{"compound": "α-In2Se3-prototype monolayer AlInSSe2 (top to bottom Se-In-S-Al-Se)", "system": "top-tetrahedral reversed form strained to the lattice of the bottom-tetrahedral polar form", "method": "r2SCAN+rVV10", "remark": "not checked against measurements", "Al-Se distance (Al with 6 neighbors) [Å]": 2.52, "Al-S distance (Al with 6 neighbors) [Å]": 2.66, "In-S distance (In with 4 neighbors) [Å]": 2.40, "In-Se distance (In with 4 neighbors) [Å]": 2.60}